Relaxed structures from a DFT study of Ta(NtBu)(NEt2)3 adsorbed on fluorinated rutile TiO2(110), with 5.2 terminal F and 5.2 bridging F per nm²

They can include metastable forms and reference structures, such as a clean host or a free molecule. Learned potentials proposed many of the starting structures, and made any amorphous part.

A slab (C16F16H55N4O96TaTi48), relaxed in r2SCAN+rVV10 with the first 72 atoms held:
236
Lattice="13.4659 0 0 -6.2412 11.3637 0 0 0 35" pbc="T T F"
H 0.753 0.41 5
H 3.339 1.83 5
H 5.926 3.251 5
H 8.512 4.671 5
H -2.368 6.092 5
H 0.219 7.512 5
H 2.805 8.933 5
H 5.391 10.353 5
H 6.344 0.696 5.433
O 2.668 1.247 5.391
H 8.93 2.116 5.433
O 5.254 2.667 5.391
H 11.517 3.537 5.433
O 7.84 4.088 5.391
H 0.637 4.957 5.433
O 10.427 5.508 5.391
H 3.223 6.378 5.433
O -0.453 6.929 5.391
H 5.81 7.798 5.433
O 2.134 8.349 5.391
H 8.396 9.219 5.433
O 4.72 9.77 5.391
H -2.483 10.639 5.433
O 7.306 11.19 5.391
O 6.733 0 6.001
O 9.319 1.421 6.001
O -1.56 2.841 6.001
O 1.026 4.261 6.001
O 3.612 5.682 6.001
O 6.199 7.102 6.001
O -4.681 8.523 6.001
O -2.095 9.943 6.001
Ti 0 0 7.27
O 11.562 0.402 7.27
Ti 8.026 0.71 7.27
O 4.49 1.019 7.27
Ti 2.586 1.42 7.27
O 0.682 1.822 7.27
Ti 10.612 2.131 7.27
O 7.077 2.439 7.27
Ti 5.173 2.841 7.27
O 3.269 3.243 7.27
Ti -0.267 3.551 7.27
O 9.663 3.86 7.27
Ti 7.759 4.261 7.27
O 5.855 4.663 7.27
Ti 2.319 4.972 7.27
O -1.217 5.28 7.27
Ti -3.121 5.682 7.27
O 8.441 6.084 7.27
Ti 4.905 6.392 7.27
O 1.37 6.7 7.27
Ti -0.534 7.102 7.27
O -2.438 7.504 7.27
Ti 7.492 7.813 7.27
O 3.956 8.121 7.27
Ti 2.052 8.523 7.27
O 0.148 8.925 7.27
Ti -3.388 9.233 7.27
O 6.542 9.541 7.27
Ti 4.638 9.943 7.27
O 2.735 10.345 7.27
Ti -0.801 10.654 7.27
O -4.337 10.962 7.27
O 6.733 0 8.538
O 9.319 1.421 8.538
O -1.56 2.841 8.538
O 1.026 4.261 8.538
O 3.612 5.682 8.538
O 6.199 7.102 8.538
O -4.681 8.523 8.538
O -2.095 9.943 8.538
O 2.609 1.406 9.297
O 5.199 2.828 9.301
O 7.788 4.252 9.305
O -3.099 5.667 9.317
O -0.525 7.082 9.307
O 2.071 8.505 9.301
O 4.657 9.926 9.297
O -6.219 11.349 9.296
O 11.228 1.019 10.529
Ti 9.328 1.406 10.47
O 0.352 2.442 10.53
Ti -1.55 2.828 10.468
O 2.935 3.86 10.531
Ti 1.037 4.248 10.473
O 5.527 5.281 10.533
Ti 3.625 5.662 10.475
Ti -1.808 6.381 10.543
O 8.111 6.7 10.535
Ti 6.209 7.088 10.473
O -2.771 8.119 10.535
Ti -4.669 8.503 10.471
O -0.186 9.538 10.529
Ti -2.085 9.929 10.471
O 2.403 10.963 10.531
Ti 0.504 11.345 10.473
O 4.85 0.375 10.552
Ti 1.283 0.683 10.566
O 7.435 1.795 10.552
Ti 3.861 2.097 10.577
O 10.025 3.22 10.553
Ti 6.436 3.511 10.589
O -0.86 4.638 10.555
Ti 9.025 4.934 10.559
O 1.732 6.059 10.551
O 4.317 7.477 10.555
Ti 0.778 7.799 10.606
O 6.904 8.898 10.553
Ti 3.351 9.212 10.56
O -3.979 10.317 10.554
Ti 5.927 10.63 10.581
O 2.601 1.415 11.834
O 5.185 2.844 11.841
O -0.52 7.09 11.85
O 2.058 8.521 11.837
O 4.654 9.936 11.833
O -6.231 11.362 11.833
O 7.784 4.254 11.852
O -3.112 5.69 11.898
O 9.335 1.403 12.511
O -1.539 2.818 12.505
O 1.047 4.246 12.515
O 3.642 5.652 12.52
O 6.227 7.072 12.522
O -4.654 8.481 12.521
O -2.07 9.912 12.515
O 0.51 11.33 12.515
Ti 8.009 0.744 13.695
Ti 10.627 2.119 13.673
Ti -0.247 3.54 13.681
Ti 2.311 5.01 13.706
Ti 4.9 6.409 13.701
Ti 7.489 7.825 13.698
Ti -3.389 9.255 13.685
Ti -0.8 10.674 13.698
O 11.564 0.413 13.807
O 4.526 0.98 13.785
O 0.684 1.836 13.801
O 7.102 2.382 13.769
O 3.275 3.251 13.822
O 9.723 3.822 13.819
O 5.873 4.682 13.845
O -1.2 5.223 13.816
Ti -3.095 5.662 13.819
O 1.42 6.656 13.77
O 3.984 8.076 13.784
O 0.138 8.931 13.838
O 6.582 9.499 13.779
O 2.739 10.35 13.813
O -4.308 10.914 13.772
Ti 2.601 1.439 13.894
Ti 5.17 2.861 13.915
Ti 7.772 4.277 13.884
O 8.447 6.091 13.883
Ti -0.54 7.108 13.884
O -2.431 7.512 13.879
Ti 2.051 8.546 13.913
Ti 4.631 9.947 13.891
Ti -6.228 11.354 13.884
F 9.328 1.386 15.014
F -1.534 2.809 15.009
F 1.042 4.242 15.024
F 3.629 5.67 15.034
F 6.188 7.127 15.027
F -4.68 8.546 15.028
F -2.101 9.978 15.014
F 0.507 11.35 15.028
F 2.599 1.365 15.667
F 5.218 2.791 15.683
F 7.846 4.09 15.659
F -0.403 6.969 15.657
F 2.082 8.473 15.682
F 4.689 9.899 15.665
F -6.209 11.344 15.665
F -3.08 5.653 15.83
H -2.939 7.917 16.525
H 9.982 2.838 16.568
H 7.307 6.073 16.691
H 11.681 0.965 16.907
H 8.643 7.176 16.863
H -1.453 8.745 16.854
H -0.293 2.715 16.979
H 0.201 5.231 17.151
C -2.348 8.348 17.334
H -3.484 10.18 17.255
C 7.9 6.613 17.432
H 10.073 0.59 17.506
C 10.491 2.68 17.526
H 6.687 8.385 17.513
N -1.966 3.724 17.645
C 10.937 1.237 17.656
C -0.594 3.34 17.832
H 7.105 3.321 17.841
H 5.99 4.674 17.886
H 1.374 4.184 17.953
C 0.338 4.525 17.971
H 0.749 7.593 17.962
C -3.125 9.474 18.006
Ta -2.887 5.536 18.111
N -1.943 7.267 18.231
C 7.006 7.589 18.189
H 0.148 9.23 18.194
H 9.703 2.893 18.269
N 8.602 5.637 18.263
C 6.662 4.07 18.496
H -3.988 9.082 18.548
H 11.352 1.019 18.642
H 6.106 7.104 18.572
H -0.507 2.668 18.701
C 0.301 8.271 18.689
H -2.503 10.031 18.708
H 0.167 5.053 18.91
H 7.535 8.043 19.03
C 7.733 4.91 19.183
H 6.059 3.563 19.253
C -0.992 7.695 19.257
H 1.012 8.432 19.502
H 8.365 4.265 19.792
N -2.583 4.993 19.817
H 7.254 5.622 19.869
H -0.767 6.828 19.873
H -1.468 8.436 19.914
H 11.205 2.382 20.473
H 9.559 2.89 20.878
H -0.293 3.956 20.877
C -2.398 4.45 21.118
C 10.609 2.985 21.159
C -0.928 4.527 21.556
H -0.58 5.56 21.574
H 9.156 5.24 21.804
H -2.942 6.337 22.049
C 10.208 5.293 22.082
H 10.734 2.581 22.166
H -0.815 4.11 22.559
H 10.327 4.918 23.1

A slab (C16F16H55N4O96TaTi48), relaxed in r2SCAN+rVV10 with the first 72 atoms held:
236
Lattice="13.4659 0 0 -6.2412 11.3637 0 0 0 35" pbc="T T F"
H 0.753 0.41 5
H 3.339 1.83 5
H 5.926 3.251 5
H 8.512 4.671 5
H -2.368 6.092 5
H 0.219 7.512 5
H 2.805 8.933 5
H 5.391 10.353 5
H 6.344 0.696 5.433
O 2.668 1.247 5.391
H 8.93 2.116 5.433
O 5.254 2.667 5.391
H 11.517 3.537 5.433
O 7.84 4.088 5.391
H 0.637 4.957 5.433
O 10.427 5.508 5.391
H 3.223 6.378 5.433
O -0.453 6.929 5.391
H 5.81 7.798 5.433
O 2.134 8.349 5.391
H 8.396 9.219 5.433
O 4.72 9.77 5.391
H -2.483 10.639 5.433
O 7.306 11.19 5.391
O 6.733 0 6.001
O 9.319 1.421 6.001
O -1.56 2.841 6.001
O 1.026 4.261 6.001
O 3.612 5.682 6.001
O 6.199 7.102 6.001
O -4.681 8.523 6.001
O -2.095 9.943 6.001
Ti 0 0 7.27
O 11.562 0.402 7.27
Ti 8.026 0.71 7.27
O 4.49 1.019 7.27
Ti 2.586 1.42 7.27
O 0.682 1.822 7.27
Ti 10.612 2.131 7.27
O 7.077 2.439 7.27
Ti 5.173 2.841 7.27
O 3.269 3.243 7.27
Ti -0.267 3.551 7.27
O 9.663 3.86 7.27
Ti 7.759 4.261 7.27
O 5.855 4.663 7.27
Ti 2.319 4.972 7.27
O -1.217 5.28 7.27
Ti -3.121 5.682 7.27
O 8.441 6.084 7.27
Ti 4.905 6.392 7.27
O 1.37 6.7 7.27
Ti -0.534 7.102 7.27
O -2.438 7.504 7.27
Ti 7.492 7.813 7.27
O 3.956 8.121 7.27
Ti 2.052 8.523 7.27
O 0.148 8.925 7.27
Ti -3.388 9.233 7.27
O 6.542 9.541 7.27
Ti 4.638 9.943 7.27
O 2.735 10.345 7.27
Ti -0.801 10.654 7.27
O -4.337 10.962 7.27
O 6.733 0 8.538
O 9.319 1.421 8.538
O -1.56 2.841 8.538
O 1.026 4.261 8.538
O 3.612 5.682 8.538
O 6.199 7.102 8.538
O -4.681 8.523 8.538
O -2.095 9.943 8.538
O 2.606 1.409 9.292
O 5.194 2.829 9.292
O 7.78 4.25 9.291
O -3.099 5.671 9.29
O -0.514 7.09 9.29
O 2.073 8.512 9.288
O 4.659 9.932 9.291
O -6.219 11.353 9.292
O 4.848 0.375 10.547
O 11.229 1.022 10.535
Ti 9.326 1.404 10.481
O 7.436 1.797 10.548
O 0.346 2.442 10.537
Ti 11.911 2.823 10.482
O 10.022 3.215 10.546
O 2.934 3.864 10.536
Ti 1.03 4.246 10.483
O -0.857 4.637 10.548
O 5.519 5.283 10.536
Ti 3.613 5.671 10.483
O 1.727 6.058 10.548
O 8.108 6.704 10.536
Ti 6.203 7.084 10.481
O 4.315 7.478 10.547
O -2.775 8.123 10.536
Ti 8.79 8.504 10.479
O 6.9 8.897 10.547
O -0.187 9.546 10.534
Ti -2.091 9.928 10.478
O -3.978 10.319 10.547
O 2.399 10.965 10.535
Ti 0.493 11.354 10.481
Ti 1.261 0.671 10.569
Ti 3.843 2.095 10.578
Ti 6.429 3.513 10.574
Ti 9.014 4.927 10.577
Ti -1.861 6.352 10.563
Ti 0.725 7.779 10.572
Ti 3.32 9.202 10.559
Ti 5.904 10.614 10.587
O 2.601 1.413 11.835
O 5.187 2.833 11.834
O 7.773 4.255 11.833
O -3.102 5.667 11.832
O -0.524 7.101 11.83
O 2.068 8.513 11.825
O 4.653 9.937 11.831
O -6.226 11.352 11.835
O 9.339 1.407 12.523
O -1.547 2.829 12.528
O 1.044 4.241 12.525
O 3.629 5.664 12.526
O 6.215 7.087 12.524
O -4.672 8.514 12.524
O -2.083 9.928 12.522
O 0.507 11.352 12.52
Ti 8.064 0.663 13.691
Ti 10.601 2.168 13.717
Ti -0.261 3.554 13.705
Ti 2.367 4.893 13.712
Ti 4.936 6.344 13.707
Ti 7.476 7.841 13.706
Ti -3.384 9.237 13.694
Ti -0.75 10.574 13.703
O 11.561 0.418 13.81
O 4.521 0.975 13.809
O 0.68 1.838 13.805
O 7.11 2.398 13.805
O 3.269 3.257 13.79
O 9.687 3.811 13.782
O 5.859 4.682 13.798
O -1.172 5.245 13.793
O 8.443 6.103 13.81
O 1.394 6.654 13.803
O -2.452 7.519 13.8
O 3.994 8.08 13.793
O 0.151 8.944 13.77
O 6.568 9.5 13.798
O 2.737 10.364 13.785
O -4.302 10.921 13.805
Ti -0.017 0.039 13.902
Ti 2.613 1.377 13.897
Ti 5.221 2.761 13.895
Ti 7.761 4.258 13.906
Ti -3.137 5.721 13.874
Ti -0.506 7.06 13.882
Ti 2.106 8.444 13.86
Ti 4.646 9.945 13.905
F 9.329 1.403 15.032
F -1.549 2.837 15.033
F 1.044 4.244 15.032
F 3.629 5.669 15.029
F 6.214 7.091 15.031
F -4.677 8.517 15.029
F -2.071 9.922 15.03
F 0.513 11.34 15.023
F -3.069 5.594 15.644
F 2.056 8.532 15.63
F 2.601 1.437 15.668
F 5.171 2.862 15.662
F 7.787 4.246 15.675
F -0.547 7.163 15.654
F 4.637 9.929 15.675
F -6.215 11.329 15.671
H -3.135 8.048 16.802
H 1.506 6.545 16.91
H -0.697 5.331 17.199
H -4.55 9.842 17.2
H 1.542 10.496 17.152
H -3.086 10.83 17.237
H 5.253 0.405 17.262
H 6.817 1.206 17.436
H 2.329 5.093 17.514
H 8.837 6.193 17.523
H -2.284 6.808 17.688
C 1.871 6.042 17.804
C -3.029 7.592 17.794
C -3.914 10.456 17.837
H 0.112 3.916 17.887
C 5.9 0.937 17.961
H 1.98 9.041 18.013
C -0.329 4.888 18.125
H 5.402 1.864 18.247
C 9.099 6.995 18.215
H 8.291 7.728 18.196
C 1.711 10.085 18.155
H 3.764 10.687 18.23
H -4.509 11.31 18.163
H 2.639 6.668 18.263
N -2.494 8.586 18.715
H -1.176 4.73 18.797
C 0.718 5.796 18.78
C 2.858 10.842 18.817
H 8.915 0.553 18.863
N 0.461 10.117 18.903
C -3.404 9.677 19.044
N 0.111 7.057 19.138
C 6.185 0.086 19.194
H 9.164 6.575 19.222
Ta -0.666 8.586 19.555
H -4.254 9.282 19.617
H -2.886 10.369 19.721
H 1.739 4.179 19.799
H 3.03 10.474 19.832
H -0.985 11.341 19.771
H 6.88 0.62 19.856
C 1.253 5.125 20.051
H 1.985 5.77 20.542
H 0.439 4.919 20.749
H -1.868 6.056 21.507
N -0.81 8.583 21.562
H -1.894 10.378 21.593
H 0.377 6.94 22.057
H 0.462 10.943 22.176
C -1.329 9.74 22.28
C -0.51 7.45 22.433
C -1.672 6.465 22.5
H -2.583 6.954 22.853
C -0.229 10.572 22.935
H -2.051 9.406 23.038
H -1.441 5.64 23.178
H -0.275 7.815 23.441
H 5.585 0.061 23.467
H 0.342 9.977 23.649

A slab (C16F16H55N4O96TaTi48), relaxed in r2SCAN+rVV10 with the first 72 atoms held:
236
Lattice="13.4659 0 0 -6.2412 11.3637 0 0 0 35" pbc="T T F"
H 0.753 0.41 5
H 3.339 1.83 5
H 5.926 3.251 5
H 8.512 4.671 5
H -2.368 6.092 5
H 0.219 7.512 5
H 2.805 8.933 5
H 5.391 10.353 5
H 6.344 0.696 5.433
O 2.668 1.247 5.391
H 8.93 2.116 5.433
O 5.254 2.667 5.391
H 11.517 3.537 5.433
O 7.84 4.088 5.391
H 0.637 4.957 5.433
O 10.427 5.508 5.391
H 3.223 6.378 5.433
O -0.453 6.929 5.391
H 5.81 7.798 5.433
O 2.134 8.349 5.391
H 8.396 9.219 5.433
O 4.72 9.77 5.391
H -2.483 10.639 5.433
O 7.306 11.19 5.391
O 6.733 0 6.001
O 9.319 1.421 6.001
O -1.56 2.841 6.001
O 1.026 4.261 6.001
O 3.612 5.682 6.001
O 6.199 7.102 6.001
O -4.681 8.523 6.001
O -2.095 9.943 6.001
Ti 0 0 7.27
O 11.562 0.402 7.27
Ti 8.026 0.71 7.27
O 4.49 1.019 7.27
Ti 2.586 1.42 7.27
O 0.682 1.822 7.27
Ti 10.612 2.131 7.27
O 7.077 2.439 7.27
Ti 5.173 2.841 7.27
O 3.269 3.243 7.27
Ti -0.267 3.551 7.27
O 9.663 3.86 7.27
Ti 7.759 4.261 7.27
O 5.855 4.663 7.27
Ti 2.319 4.972 7.27
O -1.217 5.28 7.27
Ti -3.121 5.682 7.27
O 8.441 6.084 7.27
Ti 4.905 6.392 7.27
O 1.37 6.7 7.27
Ti -0.534 7.102 7.27
O -2.438 7.504 7.27
Ti 7.492 7.813 7.27
O 3.956 8.121 7.27
Ti 2.052 8.523 7.27
O 0.148 8.925 7.27
Ti -3.388 9.233 7.27
O 6.542 9.541 7.27
Ti 4.638 9.943 7.27
O 2.735 10.345 7.27
Ti -0.801 10.654 7.27
O -4.337 10.962 7.27
O 6.733 0 8.538
O 9.319 1.421 8.538
O -1.56 2.841 8.538
O 1.026 4.261 8.538
O 3.612 5.682 8.538
O 6.199 7.102 8.538
O -4.681 8.523 8.538
O -2.095 9.943 8.538
O 2.604 1.407 9.293
O 5.192 2.828 9.293
O 7.778 4.247 9.288
O -3.101 5.67 9.29
O -0.515 7.089 9.29
O 2.071 8.51 9.292
O 4.657 9.93 9.293
O -6.222 11.35 9.293
O 4.852 0.378 10.548
O 11.232 1.024 10.533
Ti 9.339 1.411 10.48
O 7.44 1.798 10.548
O 0.352 2.445 10.534
Ti -1.54 2.833 10.479
O 10.026 3.218 10.547
O 2.939 3.866 10.534
Ti 1.047 4.254 10.48
O -0.852 4.64 10.548
O 5.523 5.285 10.534
Ti 3.632 5.676 10.482
O 1.732 6.06 10.548
O 8.112 6.706 10.534
Ti 6.219 7.093 10.482
O 4.32 7.481 10.549
O -2.769 8.126 10.535
Ti -4.661 8.516 10.483
O 6.905 8.9 10.549
O -0.183 9.547 10.534
Ti -2.075 9.935 10.482
O -3.974 10.322 10.55
O 2.402 10.967 10.534
Ti 0.509 11.356 10.481
Ti 1.36 0.728 10.569
Ti 3.942 2.147 10.586
Ti 6.524 3.563 10.559
Ti 9.119 4.987 10.568
Ti -1.758 6.41 10.565
Ti 0.831 7.834 10.575
Ti 3.414 9.252 10.575
Ti 5.999 10.67 10.575
O 2.6 1.419 11.835
O 5.187 2.835 11.833
O 7.771 4.261 11.825
O -3.103 5.673 11.83
O -0.522 7.102 11.832
O 2.067 8.517 11.834
O 4.652 9.941 11.835
O -6.227 11.359 11.835
O 9.339 1.399 12.518
O -1.537 2.826 12.52
O 1.049 4.246 12.524
O 3.628 5.67 12.524
O 6.216 7.088 12.524
O -4.664 8.513 12.524
O -2.075 9.931 12.527
O 0.504 11.348 12.523
Ti 8.004 0.762 13.694
Ti 10.59 2.191 13.697
Ti -0.28 3.598 13.695
Ti 2.308 5.022 13.706
Ti 4.889 6.446 13.707
Ti 7.473 7.868 13.707
Ti -3.405 9.284 13.706
Ti -0.817 10.696 13.713
O 11.563 0.42 13.82
O 4.521 0.978 13.793
O 0.682 1.839 13.821
O 7.107 2.399 13.771
O 3.273 3.259 13.818
O 9.693 3.816 13.755
O 5.851 4.68 13.805
O -1.173 5.244 13.781
O 8.448 6.106 13.809
O 1.398 6.659 13.791
O -2.444 7.517 13.81
O 3.985 8.081 13.785
O 0.153 8.947 13.805
O 6.571 9.5 13.778
O 2.734 10.363 13.817
O -4.301 10.925 13.784
Ti -0.011 0.042 13.891
Ti 2.581 1.457 13.904
Ti 5.164 2.877 13.902
Ti 7.742 4.309 13.857
Ti -3.129 5.722 13.876
Ti -0.543 7.142 13.879
Ti 2.045 8.564 13.904
Ti 4.628 9.989 13.897
F 6.753 0 15.031
F 9.326 1.427 15.021
F -1.556 2.842 15.026
F 1.048 4.248 15.03
F 3.626 5.676 15.03
F 6.211 7.095 15.027
F -4.669 8.521 15.028
F -2.08 9.93 15.032
F 7.803 4.215 15.626
F 10.399 5.575 15.646
F 2.616 1.381 15.672
F 5.231 2.794 15.671
F -0.52 7.101 15.654
F 2.08 8.476 15.671
F 4.678 9.889 15.664
F -6.2 11.288 15.659
H -0.58 4.622 16.792
H 8.312 6.242 16.865
H 8.086 2.249 17.178
H 0.739 2.75 17.169
H -2.924 7.402 17.187
H 10.601 0.905 17.257
H -0.744 1.794 17.258
H 9.007 0.172 17.456
H 0.986 6.411 17.531
H 7.518 7.714 17.464
H -1.377 5.884 17.693
C 0.106 2.16 17.832
C -0.663 5.07 17.79
C 7.948 6.753 17.756
H -3.707 8.833 17.871
C 9.94 0.408 17.968
H 7.72 3.737 18.015
C -3.293 7.85 18.109
H 0.692 1.3 18.16
C 7.957 2.688 18.175
H 1.479 4.846 18.174
C 0.699 5.608 18.212
H 7.159 6.143 18.203
H 5.887 2.157 18.314
H 4.161 10.829 18.262
N -1.237 4.088 18.701
C 9.095 6.965 18.747
H -2.452 7.984 18.794
C 6.802 1.988 18.884
N 9.223 2.63 18.894
H 6.951 0.909 18.953
C -0.362 2.971 19.035
N 9.665 5.688 19.106
C 9.705 1.285 19.193
H 0.657 6.013 19.226
Ta 10.395 4.137 19.528
H 0.508 3.344 19.594
H 10.649 1.372 19.75
H -0.895 2.306 19.727
H 8.099 8.601 19.759
H 9.006 0.782 19.876
H 6.667 2.388 19.892
C 8.561 7.644 20.014
H 7.81 7.015 20.496
H -4.094 7.831 20.721
H -1.789 6.637 21.44
N 10.531 4.148 21.535
H 11.521 2.3 21.582
H 9.409 5.838 22.026
H 9.134 1.867 22.156
C 10.986 2.971 22.263
C 10.281 5.3 22.397
C -1.987 6.244 22.439
H -1.091 5.726 22.786
C 9.841 2.202 22.917
H -1.745 3.272 23.023
H -2.18 7.084 23.111
H 10.047 4.954 23.41
H 10.219 1.33 23.454
H 9.3 2.83 23.625

A slab (C16F16H55N4O96TaTi48), relaxed in r2SCAN+rVV10 with the first 72 atoms held:
236
Lattice="13.4659 0 0 -6.2412 11.3637 0 0 0 35" pbc="T T F"
H 0.753 0.41 5
H 3.339 1.83 5
H 5.926 3.251 5
H 8.512 4.671 5
H -2.368 6.092 5
H 0.219 7.512 5
H 2.805 8.933 5
H 5.391 10.353 5
H 6.344 0.696 5.433
O 2.668 1.247 5.391
H 8.93 2.116 5.433
O 5.254 2.667 5.391
H 11.517 3.537 5.433
O 7.84 4.088 5.391
H 0.637 4.957 5.433
O 10.427 5.508 5.391
H 3.223 6.378 5.433
O -0.453 6.929 5.391
H 5.81 7.798 5.433
O 2.134 8.349 5.391
H 8.396 9.219 5.433
O 4.72 9.77 5.391
H -2.483 10.639 5.433
O 7.306 11.19 5.391
O 6.733 0 6.001
O 9.319 1.421 6.001
O -1.56 2.841 6.001
O 1.026 4.261 6.001
O 3.612 5.682 6.001
O 6.199 7.102 6.001
O -4.681 8.523 6.001
O -2.095 9.943 6.001
Ti 0 0 7.27
O 11.562 0.402 7.27
Ti 8.026 0.71 7.27
O 4.49 1.019 7.27
Ti 2.586 1.42 7.27
O 0.682 1.822 7.27
Ti 10.612 2.131 7.27
O 7.077 2.439 7.27
Ti 5.173 2.841 7.27
O 3.269 3.243 7.27
Ti -0.267 3.551 7.27
O 9.663 3.86 7.27
Ti 7.759 4.261 7.27
O 5.855 4.663 7.27
Ti 2.319 4.972 7.27
O -1.217 5.28 7.27
Ti -3.121 5.682 7.27
O 8.441 6.084 7.27
Ti 4.905 6.392 7.27
O 1.37 6.7 7.27
Ti -0.534 7.102 7.27
O -2.438 7.504 7.27
Ti 7.492 7.813 7.27
O 3.956 8.121 7.27
Ti 2.052 8.523 7.27
O 0.148 8.925 7.27
Ti -3.388 9.233 7.27
O 6.542 9.541 7.27
Ti 4.638 9.943 7.27
O 2.735 10.345 7.27
Ti -0.801 10.654 7.27
O -4.337 10.962 7.27
O 6.733 0 8.538
O 9.319 1.421 8.538
O -1.56 2.841 8.538
O 1.026 4.261 8.538
O 3.612 5.682 8.538
O 6.199 7.102 8.538
O -4.681 8.523 8.538
O -2.095 9.943 8.538
O 2.605 1.407 9.29
O 5.191 2.828 9.291
O 7.778 4.249 9.293
O -3.103 5.669 9.294
O -0.517 7.09 9.294
O 2.069 8.509 9.293
O 4.656 9.93 9.291
O -6.223 11.351 9.29
O 4.851 0.377 10.548
O 11.231 1.024 10.533
Ti 9.338 1.412 10.479
O 7.438 1.798 10.548
O 0.352 2.445 10.534
Ti -1.541 2.834 10.477
O 10.025 3.218 10.547
O 2.939 3.865 10.534
Ti 1.046 4.255 10.479
O -0.853 4.64 10.546
O 5.525 5.286 10.536
Ti 3.632 5.674 10.482
O 1.733 6.06 10.547
O 8.111 6.707 10.537
Ti 6.219 7.094 10.481
O 4.32 7.481 10.548
O -2.77 8.127 10.538
Ti -4.662 8.516 10.481
O 6.905 8.901 10.548
O -0.184 9.547 10.537
Ti -2.075 9.935 10.481
O -3.975 10.322 10.549
O 2.402 10.966 10.534
Ti 0.51 11.357 10.482
Ti 1.361 0.729 10.568
Ti 3.952 2.151 10.566
Ti 6.54 3.572 10.576
Ti 9.123 4.99 10.576
Ti -1.759 6.41 10.575
Ti 0.823 7.828 10.579
Ti 3.404 9.245 10.572
Ti 5.993 10.668 10.562
O 2.6 1.417 11.831
O 5.188 2.834 11.832
O 7.773 4.259 11.835
O -3.106 5.677 11.838
O -0.521 7.096 11.838
O 2.065 8.518 11.834
O 4.652 9.937 11.83
O -6.227 11.356 11.829
O 9.332 1.405 12.518
O -1.545 2.832 12.514
O 1.045 4.254 12.519
O 3.631 5.672 12.523
O 6.219 7.091 12.527
O -4.664 8.511 12.529
O -2.079 9.928 12.529
O 0.502 11.349 12.526
Ti 8.003 0.763 13.705
Ti 10.592 2.18 13.687
Ti -0.278 3.596 13.693
Ti 2.306 5.024 13.704
Ti 4.887 6.448 13.707
Ti 7.473 7.863 13.71
Ti -3.402 9.279 13.706
Ti -0.82 10.704 13.712
O 11.557 0.42 13.797
O 4.514 0.977 13.785
O 0.682 1.842 13.787
O 7.112 2.402 13.774
O 3.275 3.267 13.805
O 9.695 3.82 13.783
O 5.857 4.683 13.817
O -1.185 5.237 13.79
O 8.443 6.102 13.821
O 1.399 6.662 13.787
O -2.438 7.521 13.823
O 3.985 8.083 13.779
O 0.144 8.94 13.823
O 6.574 9.505 13.789
O 2.729 10.363 13.805
O -4.306 10.926 13.796
Ti -0.011 0.042 13.867
Ti 2.577 1.461 13.874
Ti 5.162 2.885 13.885
Ti 7.749 4.303 13.903
Ti -3.129 5.719 13.898
Ti -0.541 7.137 13.905
Ti 2.04 8.566 13.905
Ti 4.624 9.988 13.874
F 6.744 -0.001 15.032
F 9.333 1.419 15.023
F -1.542 2.813 15.014
F 1.044 4.247 15.021
F 3.625 5.685 15.026
F 6.21 7.101 15.034
F -4.669 8.517 15.038
F -2.087 9.94 15.04
F 4.649 9.904 15.648
F -6.227 11.356 15.647
F 2.598 1.431 15.652
F 5.233 2.774 15.65
F 7.802 4.202 15.669
F -3.079 5.616 15.67
F -0.499 7.037 15.674
F 2.09 8.477 15.668
H 11.514 0.689 16.836
H 2.997 3.641 16.828
H -1.102 4.397 16.787
H -4.548 10.14 16.98
H 10.737 3.054 17.213
H 6.227 9.611 17.296
H 2.58 0.171 17.547
H 9.923 0.754 17.609
H 0.454 4.337 17.627
H 4.272 4.605 17.581
C 10.981 0.984 17.739
H 4.232 1.617 17.731
C 3.284 4.167 17.738
H 7.549 8.497 17.662
C -0.62 4.212 17.753
H 2.572 4.974 17.924
C -4.206 10.658 17.884
C 11.177 2.462 18.024
C 6.737 9.081 18.098
H -2.393 9.526 18.073
N -0.882 2.833 18.159
H -0.933 6.247 18.371
H 11.341 0.348 18.554
H 5.385 2.601 18.628
H 6.033 8.382 18.554
N -5.37 11.121 18.629
C 4.401 2.13 18.677
C -1.146 5.246 18.749
C -3.279 9.738 18.674
H 10.619 2.745 18.931
C 3.317 3.186 18.914
H -2.226 5.159 18.876
H -3.748 8.783 18.917
N 2.036 2.535 19.029
Ta 0.496 1.686 19.13
C 7.252 10.054 19.154
H 4.4 1.396 19.487
H -2.96 10.217 19.602
H -0.662 5.12 19.721
H 6.403 10.508 19.679
H 7.809 9.501 19.924
H 4.553 4.481 20.136
C 3.605 3.945 20.215
H 2.812 4.669 20.414
H 11.603 1.009 20.578
N 0.039 1.724 21.07
H 3.668 3.252 21.057
H 11.358 3.425 21.124
H 2.62 0.916 21.421
C 12.128 1.434 21.443
C 11.363 2.669 21.91
H 1.394 2.993 22.041
H 12.11 0.658 22.223
C 0.931 2.013 22.189
H 10.331 2.409 22.156
C 2.018 0.954 22.33
H -4.663 11.331 22.49
H -1.643 3.107 22.797
H 0.347 2.065 23.114
H 2.674 1.184 23.173
